MACE-MPA-0 (machine-learned potential) gives cubic HfAu intermetallic [#221] an E_f of -0.42 eV/atom.
LDA predicts that TiNb2TaO8 [Pm] (remark: doubtful: it includes the strain energy of another functional's geometry) has an E_f of -3.05 eV/atom.
PBEsol predicts that tetragonal TiVMnCu intermetallic [#99] has an E_f of -0.12 eV/atom.
PBE+U predicts that rhombohedral rubidium cobalt nickel fluoride Rb3Co2NiF9 [#166] has an E_f of -2.64 eV/atom.
r2SCAN predicts that GaAlAs2 [P3m1] has an E_f of -0.54 eV/atom.
LDA predicts that zinc-blende ZnS [F-43m] has an E_f of -0.95 eV/atom. In the lab, ZnS (F-43m) shows a formation enthalpy of -202.9 kJ/mol, or -1.051 eV/atom (sphalerite, 298 K).
r2SCAN gives monoclinic InSe [C2/m] (remark: doubtful: it includes the strain energy of another functional's geometry) an E_f of -0.63 eV/atom. Experiment gives InSe (phase not stated) a formation enthalpy of -120 kJ/mol.
MACE-MPA-0 (machine-learned potential) gives ZrSi [Cmmm] an E_f of -0.57 eV/atom. In the lab, ZrSi (phase not stated) shows a formation enthalpy of -155 kJ/mol (298 K).
PBE predicts that tetragonal barium zirconium titanium oxide Ba2ZrTiO6 [#99] (remark: doubtful: it includes the strain energy of another functional's geometry) has an E_f of -3.17 eV/atom.
PBE predicts that hexagonal tantalum vanadium carbide TaVC2 [#187] has an E_f of -0.40 eV/atom.
r2SCAN+rVV10 gives Sn4SeTe7 [Pm] (remark: doubtful: it includes the strain energy of another functional's geometry) an E_f of -0.17 eV/atom.
r2SCAN gives TaFe6Si6 [P6/mmm] (remark: not the ground state; doubtful: it includes the strain energy of another functional's geometry) an E_f of -0.28 eV/atom.
rev-vdW-DF2 predicts that WTiSe2Te2 [P-6m2] has an E_f of -0.50 eV/atom.
LDA gives monoclinic Ge5N8Si [#9] (remark: doubtful: it includes the strain energy of another functional's geometry) an E_f of -0.50 eV/atom.
revPBE+D3(BJ) predicts that NaLiAl2O4 [Pc] (remark: doubtful: it includes the strain energy of another functional's geometry) has an E_f of -2.64 eV/atom.
r2SCAN predicts that monoclinic NbO8TaTiV [#8] (remark: doubtful: it includes the strain energy of another functional's geometry) has an E_f of -2.93 eV/atom.